RPBE gives Ca2La2CuSb4S12(10-1) [P1, triclinic] a RPBE adsorption energy of H of -0.76 eV, an adsorption energy of OH calculated with the RPBE functional of -0.02 eV and an E_ads(H) − E_ads(OH) (RPBE) of -0.74 eV.
r²SCAN gives Sr14Ni7O27 [Immm] (remark: the magnetic order is undecided) a highest magnetic moment on any atom of 0.74 Bohr magnetons, a saturation magnetic polarisation J_s of 0.06 T, an absolute DOS spin polarization at E_F of 58 % and an energy advantage of parallel spin alignment over the best alternative arrangement of 0.0 meV per magnetic atom.
r²SCAN predicts that Ba6Lu6RhPd24Zn8 [Pm-3m, cubic] has a volume per atom of 19.9 A^3/atom.
the study of doping limits (r²SCAN+rVV10, against HSE06's band edges) gives B3Se2S [C2/m] a Fermi-level limit for hole doping, measured upward from the top of the valence band of -1.61 eV and a CBM energy minus n-type Fermi-level pinning energy of 0.26 eV.
r²SCAN predicts that BaAlSi(110) [P213, cubic] has an E_vac − E_F of 2.37 eV.
GGA-PBEsol gives HfV26C27 [Fm-3m, cubic] a volume per atom of 8.8 A^3/atom.
r²SCAN gives HoCo2P2 [I4/mmm] a K_0 of 164 GPa.
HSE gives SnGe6Si [P-42m, tetragonal] a calculated min. direct gap of 0.44 eV and a calculated band gap with SOC of 0.34 eV.
r²SCAN predicts that ErAuO2 [R-3m, rhombohedral] has a modulus of rigidity of 30 GPa and an elastic modulus of 84 GPa.
r²SCAN gives Sr4Ga2HfWO12 [P4/m, tetragonal] a ΔH_f of -2.95 eV atom⁻¹.
r²SCAN+rVV10 predicts that Tl2CdTiTe4 [I-42m, tetragonal] has a calculated bandgap of 1.18 eV.
r²SCAN gives Mn5Co3B32 [P2/m] (remark: the magnetic order is undecided) a highest magnetic moment on any atom of 0.79 Bohr magnetons, a saturation magnetic polarisation J_s of 0.22 T, an absolute DOS spin polarization at E_F of 31 % and an energy advantage of parallel spin alignment over the best alternative arrangement of -3 meV per magnetic atom.